According to r2SCAN, the Ni₂Co₄Ru(100) surface (I4mm) (6.3 Å slab) (remark: doubtful: the cells may differ in a second way, such as a distortion that only some of them made, so their differences needn't come from the stated change) has a work function of 4.41 eV. According to LDA, the (11-20) surface of SrLaCu2Sb2 (P-3m1) (8.8 Å film) has a work function of 3.53 eV. According to PBEsol, the Ga₂Pd₂ScLa(101̄0) surface (P3̄m1) (3.8 Å slab) has a work function of 4.24 eV. According to HSE06, the Ga₂IrZr(110) surface (Cmcm) (7.7 Å slab) has a work function of 3.48 eV. According to HSE06, the CuAu₂Ta(110) surface (P4mm) (4.1 Å slab) has a work function of 4.35 eV. At the r2SCAN level, V substituting for Mo (site 2 of 2) in a sheet of Nb2WMo2S10 (1 in 4) shows a work function of 6.11 eV. According to HSE06, the GaNiLa₂Si₂(100) surface (Imm2) (8.3 Å slab) has a work function of 3.23 eV. According to r2SCAN, the BiNiSe(001) surface (P2₁3) (9.2 Å slab) has a work function of 4.35 eV. According to LDA, the Zn₂RuSi(101̄0) surface (P6₃/mmc) (10.3 Å slab) has a work function of 4.63 eV. At the optB88-vdW level, the VNb₂C₂(001) surface (C2/m) (11.0 Å slab) shows a work function of 3.33 eV. At the HSE06 level, a film with its surfaces parallel to the (110) planes of FeTaZr₂ (roughly 9 Å in thickness, outermost Fe sites occupied by Co) shows a work function of 4.04 eV. According to HSE06, the GaAgSr₂(010) surface (Amm2) (9.1 Å slab) has a work function of 2.80 eV. At the HSE06 level, the Sn₂BaGe₂(100) surface (I4/mmm) (4.9 Å slab) shows a work function of 3.54 eV. According to PBEsol, the (11-20) surface of IrB (P-6m2) (13.6 Å film) has a work function of 5.44 eV. At the LDA level, the Ni₂TiHfSi₂(112̄0) surface (R3m) (6.0 Å slab) shows a work function of 4.39 eV. According to rMS-RPBEl, the ZnCu₂Sr₂(100) surface (Immm) (8.5 Å slab) has a work function of 2.37 eV.